| Crystal | System | Method | Normal component of the SO kinetic energy after 14 fs [eV] | Normal component of the SO kinetic energy after 34.02 fs [eV] | Normal component of the SO kinetic energy after 91.02 fs [eV] | Normal component of the SO kinetic energy after 151.01 fs [eV] |
|---|---|---|---|---|---|---|
| monolayer of MoS2, then modified (added O: 0.7 per nm²) | recoil ejection of SO from the surface, one run with SO recoiling as a unit at an initial 4.398 eV along the outward normal, bound to the surface by 3 S–Mo bonds, its S starting 1.47 Å below the uppermost atom, 1.40 nm² supercell at 0 K | r2SCAN molecular dynamics | 2.76 | 0.60 | 0.15 | 0.21 |